| Crystal | Space group | Functional | Interband ε2 (0.5 eV) | Interband ε2 (0.75 eV) | Interband ε2 (1 eV) | Interband ε2 (1.25 eV) | Interband ε2 (1.5 eV) | Interband ε2 (2 eV) |
|---|---|---|---|---|---|---|---|---|
| Y6C2Se2S | C2/m | r2SCAN | 20 | 18 | 10 | 6.8 | 6.2 | 6.0 |